Computed values

crystal	space group	theory	remark	highest zone-center phonon [cm-1]
ordered RbSnP₀.₅Sb₀.₅	P3m1	r²SCAN	without LO-TO splitting	266